Simulation summary

Task: estimate the binary-encounter-Bethe (BEB) theory on Hartree-Fock orbitals with an ωB97M-V threshold result for gaseous LuO (name: lutetium monoxide) (remark: not checked against measurements; Hartree-Fock's electronic state may differ from DFT's).
Answer: electron-impact ionisation rate coefficient for Maxwellian electrons at kT = 2 eV 9.5e-16 m³/s, electron-impact ionisation rate coefficient for Maxwellian electrons at kT = 3 eV 4.4e-15 m³/s, electron-impact ionisation rate coefficient for Maxwellian electrons at kT = 5 eV 1.8e-14 m³/s and electron-impact ionisation rate coefficient for Maxwellian electrons at kT = 10 eV 6.3e-14 m³/s

Q: What does binary-encounter-Bethe (BEB) theory on Hartree-Fock orbitals with an ωB97M-V threshold give for gaseous S(O)H2 (name: dihydridooxosulfur) (remark: not checked against measurements)?
A: The electron-impact ionisation rate coefficient for Maxwellian electrons at kT = 2 eV is 1.1e-16 m³/s, the electron-impact ionisation rate coefficient for Maxwellian electrons at kT = 3 eV is 9.2e-16 m³/s, the electron-impact ionisation rate coefficient for Maxwellian electrons at kT = 5 eV is 6.2e-15 m³/s and the electron-impact ionisation rate coefficient for Maxwellian electrons at kT = 10 eV is 3.4e-14 m³/s.